Simulation summary

When wurtzite Al$_{0.67}$Sc$_{0.33}$N alloyed with Ca and Hf at 2.08% and 2.08% of the cation sites, respectively (zero external stress, random alloy modelled by one Al$_{30}$Sc$_{16}$HfCaN$_{48}$ SQS) is calculated with DFT (LDA), the clamped static relative permittivity perpendicular to the c axis is 9.99 and the clamped static relative permittivity along the c axis is 14.31. We ran HISS on interstitial oxygen in amorphous indium gallium zinc oxide (In:Ga:Zn = 2:1:1) (O_a–O_b peroxo species when q = 0, r(O_a–In) = 2.25, 2.34 Å, r(O_b–In) = 2.23, 2.29, 2.30 Å) (remark: a learned potential made the glass; not checked against measurements, and a related check on crystals missed; a single hole may be bound too weakly; one site in one model; a lower form of another sort isn't counted) and found that its (0/1-) defect level below the bottom of the conduction band is 0.72 eV, its (1-/2-) defect level below the bottom of the conduction band is 1.55 eV, its (0/1-) defect level above the top of the valence band is 2.33 eV and its (1-/2-) defect level above the top of the valence band is 1.50 eV. When the inclusion of four hexagonally stacked layers on (111) in AlSb (F-43m) (both faces together, repeated every 57 Å) is calculated with TASK on r2SCAN geometries (remark: not checked against measurements; a shift away from the gap comes only from the repetition), the calculated band gap reduction is 0.026 eV, the valence band maximum relative to that of the perfect crystal is 0.047 eV and the E$_{CBM}$ − E$_{CBM}$(perfect crystal) is 0.021 eV. We ran ωB97M-V//ωB97X-D3(BJ) on gaseous SbH2(NMe2) (name: (dimethylamido)dihydridoantimony) and found that its energy of the relaxed cation relative to the cation at the neutral geometry is -0.67 eV. When Al/Rh(211) adlayer system with atomic Al (in-plane cell area 1.07 nm²) is calculated with rev-vdW-DF2 (remark: lies above a mixture of thinner and denser layers in rev-vdW-DF2), the work function Φ at 9.4 nm⁻² is 4.46 eV, the mean Bader charge per adsorbate at 9.4 per nm² is 1.20 e, the work function Φ at 12.2 nm⁻² is 4.36 eV, the mean Bader charge per adsorbate at 12.2 per nm² is 1.13 e, the work function Φ at 13.1 nm⁻² is 4.51 eV and the mean Bader charge per adsorbate at 13.1 per nm² is 1.07 e. When the 12 Zn atoms in amorphous InGaZnO_x (In/Ga/Zn molar ratio 4/1/1) (pristine structure from quench run 1) is calculated with DFT-r2SCAN (remark: not checked against measurements; a learned potential made the glass), the std dev of initial-state ΔBE(Zn 1s) over atomic sites is 0.27 eV, the most negative Zn 1s core-level binding-energy shift from the average (initial-state approximation) is -0.33 eV and the highest initial-state Zn 1s binding energy minus the mean for the same atoms is 0.42 eV. When an isolated Al$_2$O$_3$(001) slab of 6 cation layers built from the θ phase (C2/m) (2×1 slab supercell, top and bottom each binding 1 NH$_3$ per 34 Å² cell, (hkl) in the 11.8 × 2.9 × 5.6 Å setting) is calculated with r2SCAN+rVV10 (remark: not checked against measurements), the mean effective coordination number CN_eff for cation plane 1 from the top surface and its counterpart from the bottom surface is 4.7, the mean effective coordination number CN_eff for cation plane 2 from the top surface and its counterpart from the bottom surface is 4.9 and the mean effective coordination number CN_eff for cation plane 3 from the top surface and its counterpart from the bottom surface is 4.9. When a surface Ir atom (bonded to H and 9 Ir, and to Si of the adsorbate; 1.1 Å below the adsorbate-free surface's top heavy atom) beside reacted SiH2 (split into SiH (on Ir and O) and H (on Ir)) on (2×2)-O_fcc/Ir(111) at θ_O = 0.25 (surface coverage 0.98 nm⁻²) is calculated with r2SCAN ΔSCF on r2SCAN+rVV10 geometries (remark: its lab check passed, but had no case like this; other products may be lower), the Ir 4f7/2 BE (vs. E$_F$, one-point calibration to experiment) is 60.62 eV, the Ir 4f7/2 binding energy shift relative to the substrate peak is -0.19 eV, the Ir 4f7/2 initial-state shift vs. the substrate line is -0.47 eV and the relaxation contribution to the Ir 4f7/2 chemical shift with respect to the substrate peak is 0.28 eV.